Computed values

Q: What does PBE give for the (11-20) surface of CsBiF6 in R-3 (8.2 Å film)?
A: The surface energy γ is 0.06 J m-2.

Q: What does PET-MAD-S 1.6 (machine-learned potential) give for the (010) Ta3CN2 surface in Amm2, #38 (4.5 Å film)?
A: The surface energy γ is 3.49 J m-2.

Q: What does LAK give for the (100) surface of SnPbSeTe in P4/nmm (6.6 Å film) (remark: doubtful: it includes the strain energy of another functional's geometry)?
A: The surface energy γ is 0.32 J m-2.

Q: What does PBEsol give for the (010) surface of In2AlP3 in Cc (10.5 Å film)?
A: The surface energy γ is 0.68 J m-2.

Q: What does PBEsol give for the (001) surface plane of manganese gallium germanide (MnGaGe) in P4/nmm, #129 (17.6 Å film) (remark: doubtful: it includes the strain energy of another functional's geometry)?
A: The surface energy γ is 1.36 J m-2.

Q: What does LDA (VWN) give for the (110) surface plane of Ti-Ta-Ru compound TiTaRu2 in Fm-3m, #225 (8.8 Å film) (remark: doubtful: it includes the strain energy of another functional's geometry)?
A: The surface energy γ is 2.61 J m-2.

Q: What does PBEsol give for the (110) surface plane of titanium tantalum oxide (TiTaO4) in I4_1md, #109 (4.7 Å film)?
A: The surface energy γ is 1.18 J m-2.

Task: estimate the MEAM (force field) result for the (110) surface plane of Pd-Fe compound PdFe3 in Fm-3m, #225 (4.1 Å film).
Answer: surface energy γ 1.69 J m-2

Q: What does PET-OMAD-S (machine-learned potential) give for the (0001) magnesium surface in R-3m, #166 (13.0 Å film)?
A: The surface energy γ is 0.59 J m-2.
In experiments on Mg (P63/mmc), the mean surface energy is 0.79 J/m².

Task: estimate the LDA result for the (100) surface plane of calcium palladium silicide (CaPd2Si2) in I4/mmm, #139 (8.3 Å film) (remark: doubtful: it includes the strain energy of another functional's geometry).
Answer: surface energy γ 1.53 J m-2

Task: estimate the PET-OMat-S (machine-learned potential) result for the (11-20) surface of HfTiVN3 in P3m1 (4.6 Å film).
Answer: surface energy γ 2.46 J m-2

Q: What does PBE give for the (001) GeSiO4 surface in P-42_1m, #113 (11.1 Å film) (remark: doubtful: it includes the strain energy of another functional's geometry)?
A: The surface energy γ is 2.26 J m-2.

Q: What does PBE give for the (010) surface of SnGeSb2Te5 in Cm (6.2 Å film)?
A: The surface energy γ is 0.08 J m-2.

Task: estimate the LDA result for the (010) Nb2AsP surface in Imm2, #44 (8.4 Å film).
Answer: surface energy γ 2.92 J m-2

Q: What does rigid-ion Morse (force field) give for the (100) tetragonal zirconia surface (3.6 Å film) (remark: doubtful)?
A: The surface energy γ is 2.15 J m-2.
As measured, ZrO2 (tetragonal, P42/nmc) has a mean surface energy of 0.9 J/m² (powder, nanostructure, surface enthalpy, nanocrystalline, area from XRD crystallite size, oxide melt solution calorimetry).

Q: What does PBE+SOC give for the (100) surface plane of white tin (tin) (8.7 Å film) (remark: doubtful: it includes the strain energy of another functional's geometry)?
A: The surface energy γ is 0.42 J m-2.
Experimentally, Sn (I41/amd) has a mean surface energy of 0.673 J/m² (at melting point, in vacuum, zero creep).

Q: What does PBEsol give for the (10-10) surface plane of calcium mercury antimonide (CaHgSb) in P-62m, #189 (13.8 Å film)?
A: The surface energy γ is 0.36 J m-2.

Task: estimate the WC result for the (110) surface plane of Nb-Bi compound NbBi in I4_1md, #109 (8.2 Å film) (remark: doubtful: it includes the strain energy of another functional's geometry).
Answer: surface energy γ 0.95 J m-2

Q: What does PBE give for the (11-20) surface of Cd2SSe in R3m (8.6 Å film)?
A: The surface energy γ is 0.28 J m-2.

Q: What does LDA give for the (100) surface plane of titanium nickel silicide (TiNiSi) in P4/nmm, #129 (3.6 Å film) (remark: doubtful: it includes the strain energy of another functional's geometry)?
A: The surface energy γ is 2.83 J m-2.

Q: What does PET-MAD-S 1.6 (machine-learned potential) give for the (001) tungsten digermanide surface in I4/mmm, #139 (8.2 Å film)?
A: The surface energy γ is 1.34 J m-2.

Q: What does PBE+D3(BJ) give for the (11-20) surface of AlGaAs2 in P3m1 (4.0 Å film) (remark: doubtful: it includes the strain energy of another functional's geometry)?
A: The surface energy γ is 0.75 J m-2.

Q: What does PBE give for the (001) surface plane of Mo-Fe compound Mo2Fe in Fmmm, #69 (6.4 Å film) (remark: doubtful)?
A: The surface energy γ is 2.91 J m-2.

Task: estimate the PBEsol result for the (001) Th2S3-type titanium(III) oxide surface (8.2 Å film) (remark: doubtful: it includes the strain energy of another functional's geometry).
Answer: surface energy γ 2.00 J m-2